Simulation summary

Cr4InGaC2 [P-6m2]
functional: r2SCAN
calculated band gap: 0.00 eV

PtSiO₄ [P1̄]
functional: r2SCAN
density: 5.98 g/cm³
energy above competing phases: 46 meV/atom
cohesive energy: 5.40 eV/atom

CsTi2BiTe [I4mm]
functional: r2SCAN
density: 5.69 g/cm³
energy above competing phases: 95 meV/atom
cohesive energy: 3.52 eV/atom
states at Fermi level: 0.21 per eV per atom

Al₂Hf₃N₅ [P3m1]
functional: r2SCAN
remark: the magnetic order is undecided
net moment: 0.03 μB/atom

AlSi3N5 [P21]
functional: r2SCAN
density: 3.15 g/cm³
cohesive energy: 5.89 eV/atom

Ca₄SnBi₄ [Pc]
functional: r2SCAN
energy of formation: -0.75 eV/atom

CuPdCl4 [P21/c]
functional: r2SCAN+rVV10
remark: the magnetic order is undecided
largest atomic moment: 0.57 μB
magnetisation: 0.09 T
lead of parallel spins over the best other order: -0.1 meV per magnetic atom

LaHfCoSi [Amm2]
functional: r2SCAN
energy of formation: -0.52 eV/atom

SnVF4 [C2/c]
functional: r2SCAN+U+rVV10
remark: the magnetic order is undecided
largest atomic moment: 2.26 μB
magnetisation: 0.43 T
lead of parallel spins over the best other order: 0.0 meV per magnetic atom

RhSiSe₃Cl [Cmc2₁]
functional: r2SCAN+rVV10
volume: 23.7 Å³/atom

PdInF₅ [P6₃/mmc]
functional: r2SCAN
volume: 11.8 Å³/atom

ordered K₀.₅Na₀.₅TiTe₂ [P2/c]
functional: r2SCAN
energy of formation: -1.00 eV/atom

HP-Bi₂O₃
functional: HSE06
calculated band gap: 2.46 eV
measured: Bi2O3 (tetragonal): band gap = 2.78 eV

Ni₂C [R3̄m]
functional: r2SCAN
density: 6.91 g/cm³
energy above competing phases: 55 meV/atom
cohesive energy: 5.58 eV/atom
states at Fermi level: 0.74 per eV per atom

Hf₂TiN₄ [Pbam]
functional: r2SCAN
volume: 11.1 Å³/atom

Ca₂RuO₅ [P2₁/c]
functional: r2SCAN
largest atomic moment: 0.99 μB
magnetisation: 0.23 T
lead of parallel spins over the best other order: 5 meV per magnetic atom

LiGa4PbAs3 [P-43m], (310) surface
functional: r2SCAN
surface energy: 0.46 J/m2

Li6Ni2CuN3 [R-3]
functional: r2SCAN+DMFT at 600 K with a fixed double counting, paramagnetic
paramagnet's gap by DMFT: 0.0 eV

MnSnVO₆ [P2₁2₁2]
functional: r2SCAN+U+rVV10
remark: the magnetic order is undecided
net moment: 0.44 μB/atom

UReO₆ [P2₁/m]
functional: r2SCAN+rVV10
calculated band gap: 1.25 eV

Ga2GeO5 [Pnnm]
functional: r2SCAN
volume: 12.3 Å³/atom

ZnSc₂CrO₆ [R3]
functional: r2SCAN+U
calculated band gap: 0.68 eV

Ga3TiO6 [P-1]
functional: r2SCAN+U
net moment: 0.00 μB/atom

CsAuHg [P2₁/c]
functional: r2SCAN
density: 8.35 g/cm³
cohesive energy: 1.81 eV/atom

Mg4TaN4 [P-1]
functional: r2SCAN
energy of formation: -1.08 eV/atom

Bi₂Mg₈Te₅ [C2], (223̄)-oriented surface
functional: r2SCAN+rVV10
surface energy: 0.50 J/m2

SrSc₂O₄ [Cmcm]
functional: r2SCAN
volume: 12.6 Å³/atom

GaMo₃N₅ [Pna2₁]
functional: r2SCAN+rVV10
volume: 10.8 Å³/atom

Na₂HgSn [Cmcm], (110)-oriented surface
functional: r2SCAN
surface energy: 0.33 J/m2

Mg2MnGa2V3O2(PO4)4(OH)F [Pm]
functional: r2SCAN+U
density: 3.50 g/cm³
energy above competing phases: 105 meV/atom

Nb₂Mn₄Al₃C₃ [Cmcm]
functional: r2SCAN
energy of formation: -0.34 eV/atom

Mo3Fe2 [P4/mbm], no spin
functional: r2SCAN
density: 9.83 g/cm³
cohesive energy: 4.79 eV/atom
states at Fermi level: 0.748 per eV per atom